* amorphous InGaZnO₄, O atom (bonded to 3 In and 1 Zn; 3.56 Å from the defect) at an O vacancy holding two H (charge 0; as two H on metals; the missing O was bonded to 3 In and 1 Zn; nearest metals In at 1.8 Å, Zn at 2.0 Å, In at 2.2 Å, In at 2.6 Å and Ga at 3.5 Å): r²SCAN (remark: not checked against measurements; a learned potential made the glass; includes a lasting rearrangement of the glass; with the core hole its sign may differ) O 1s binding energy shift in the initial-state approximation, relative to the O mean in the pristine film -0.10 eV, initial-state ΔBE(O 1s) vs. the same atom without the defect -0.10 eV